Computed values

- an O vacancy with added 2 H near the interface of amorphous HfO2 on amorphous SiO2, 0.8 Å into the amorphous SiO2 from interface 1: r2SCAN (remark: one site in one model; not checked against measurements) passivation reaction energy (negative if exothermic) exchanging atoms with H2 molecules (Fermi level at mid-gap of amorphous HfO2) 0.40 eV
- the reaction Co(CH2CHCH2)(CO)3* → Co(CH2CHCH)(CO)3* + H* on Si-terminated CoSi2(111) precovered with 6.1 I per nm², 1.49 nm² cell: r2SCAN+rVV10//rev-vdW-DF2 (remark: the same calculation in rev-vdW-DF2 missed its lab check on clean surfaces' barriers; the barrier may be far too high, as the path may not begin at the reactant's lowest pose; the layer rearranges into a higher form than its reference, and a lower one may exist; the search may have missed a lower arrangement of the layer; it binds differently on the clean surface) energy of the transition state less that on the clean surface, both relative to the gas 1.60 eV
- the reaction Al(C2H5)2Br* → Al(C2H5)2* + Br* on Al-terminated D023-ZrAl3(110): optB88-vdW//rev-vdW-DF2 (remark: the same calculation in rev-vdW-DF2 missed its lab check; a reactant or product has no intact minimum) activation barrier from the adsorbed reactant 0.05 eV, energy of the transition state relative to the gas-phase reactant -1.62 eV
- baddeleyite (O2Zr), (C_{O} + Sr_{Zr}) complex, charge -1, spin 1/2, on the O site with 3 Zr at a mean 2.09 Å, about C1 symmetry, nucleus: Zr with 7 O at 2.05 to 2.27 Å, 3.13 Å from the atom with the most spin: PBEsol on HSE06 geometries net spin on the atom (in its Voronoi cell) 0.015 electrons